With HSE06, we obtain for TaAu in P4/nmm a density of states within about 0.2 eV of the Fermi level of 0.783 states/eV per atom and a mean Fermi velocity of 3.974 10⁵ m/s.
With LDA, we obtain for trigonal Hf1 Se2 Sn1 Te2 in P-3m1 a density of states within about 0.2 eV of the Fermi level of 0.203 states/eV per atom.